First-principles data

substrate-free ZrO₂ film 8 cation layers thick, cut parallel to the (-111) plane of the monoclinic P21/c crystal, in-plane lattice: relaxed, reference area: as cut, surfaces: bare by r2SCAN+rVV10 (remark: the same calculation in HSE06 missed its lab check; the k-mesh can miss a band edge) -> depth of the bulk valence band maximum below the average of the two surface vacuum levels 7.17 eV
a free-standing (101) film of 5 cation layers cut from tetragonal (P42/nmc) Hf0.5Zr0.5O2, indexed on a 3.6 × 3.6 × 5.2 Å cell, Hf and Zr in alternate planes, with 2 H2O taken up on each face per 45 Å² cell by one-shot HSE06 on r2SCAN+rVV10 orbitals and geometries (remark: this method missed its lab check; it may have no barrier to the lower form; sensitive to the arrangement of H; only metastable; the k-mesh can miss a band edge) -> ionization energy from the bulk VBM at the surface with the higher vacuum level 7.99 eV, depth of the bulk valence band maximum below the lower of the two surface vacuum levels 7.57 eV
a free-standing (011) film of 8 cation layers cut from polar orthorhombic (Pca21) HfO2, polar axis c, with 2 × (OH⁻ added on the positive face and H⁺ added on the negative face) per 37 Å² cell by r2SCAN+rVV10 (remark: not checked against measurements; it may have no barrier to the lower form; sensitive to the arrangement of H; only metastable; the k-mesh can miss a band edge) -> ionization energy at the positive polar face 6.12 eV, ionisation potential at the negatively polarised face 5.41 eV, P+ surface electron affinity 1.96 eV, χ (P⁻ surface) 1.25 eV, calculated E_g (counting any surface states) 4.16 eV